Calculated properties

PbCo₂Ir₂GeO₁₂ [P31m] | DFT (LDA) (remark: doubtful: it includes the strain energy of another functional's geometry) | ΔE_mix vs. P-31m IrCoPbO₆ and P-31m IrCoGeO₆: -7.638 meV atom⁻¹